A nearest-neighbor F(O)–N(i) pair in monoclinic HfO2 in P21/c, No. 14 was studied in HSE06 (remark: F_O–N_i(-2) can rearrange into a lower defect; F_O–N_i can rearrange into a lower defect; shallow levels aren't counted), where its lowest stable charge equals -2 e.
A nearest-neighbor Ga(Hf)–Mg(Hf) pair in HfZrO4 in Pc, No. 7 (modeled as an ordered alloy) was studied in HSE06 (remark: some electrons of Ga_Hf–Mg_Hf(-5) may be the host's own; Ga_Hf–Mg_Hf(-5) may not be converged; the host may rearrange around Ga_Hf–Mg_Hf(-5); shallow levels aren't counted), where its lowest stable charge equals -5 e.
A nearest-neighbor Li(Zn)–F(i) pair in InGaZnO4 in P2/m, No. 10 (modeled as an ordered alloy) was studied in HSE06 (remark: Li_Zn–F_i can rearrange into a lower defect; shallow levels aren't counted), where its lowest stable charge equals -2 e.